DFT results

Q: What does TASK give for a threefold-coordinated O with a dangling bond (bonded to three Hf) near the a-HfO₂/monolayer-WS₂ interface (in the amorphous HfO₂, 1.9 Å away from interface 1) (remark: one site in one model; shallow levels aren't counted)?
A: The equilibrium defect charge for any Fermi-level position within the band gap of monolayer WS₂ is -1 e.